| formula | case | method | quadrupole coupling eQVzz/h of ⁶⁹Ga [MHz] | net spin on the atom (in its Voronoi cell) [electrons] |
|---|---|---|---|---|
| GaN (gallium(III) nitride) | pair made of Sc substituting for Ga and Zn substituting for Ga, charge 0, spin 1/2, about Cs symmetry, nucleus: Ga with 4 N at 1.93 to 1.96 Å, 1.95 Å from the atom with the most spin, mean of 2 alike | PBEsol on HSE06 geometries | 10.4 | 0.000 |